Calculations on the etch step (*O)2SiF2 + SF4(g) → (*O)SiF3 + *OSF3 (SF4 breaking the Si-O back bond; once the site has reacted with 1 HF) on OH-functionalized amorphous SiO2 at 4.1 OH/nm² (central Si with r(Si–F) = 1.57, 1.58 Å and r(Si–O) = 1.59, 1.61 Å before reaction, scissile bond 1.61 Å, A_cell = 1.45 nm²) with HSE06-D3(BJ)//r2SCAN+rVV10 with a CCSD(T) cluster correction (remark: r2SCAN+rVV10 missed its lab check on barriers; a higher saddle may lie on the way; a lower path may exist; one patch of a glass that a learned potential made; one site of one small amorphous model; the surface is metastable, as it has a lower form) yield an activation energy from the adsorbed state of 0.82 eV, a barrier height relative to the separated reactants of 0.26 eV and an activation energy of the reverse reaction of 0.57 eV.
Calculations on a surface O atom (bonded to 2 Hf, and to Al of the adsorbate; 0.4 Å below the adsorbate-free surface's top heavy atom) beside reacted AlCl3 (split into AlCl2 (on Hf and O) and Cl (on Hf)) on HfO2(001) (monoclinic, hydroxylated, bridging OH at 7.6 nm⁻²) (coverage 0.95 × 10¹⁴ cm⁻²) with r2SCAN+rVV10 (remark: other products may be lower) yield a d_min(O–Hf) of 2.07 Å, a largest bonded O–Hf distance of 2.09 Å and a d(O–Al_ads) of 1.78 Å.